Simulation summary

lautite (CuAsS), (1 0 0) surface plane, 5.6-Å-thick slab by BLYP (remark: doubtful: it includes the strain energy of another functional's geometry) -> specific surface energy 0.23 J/m²
Ba2Mg3HfZrCo2 (Pm) by DFT-PBE -> V/N 25.4 Å³ per atom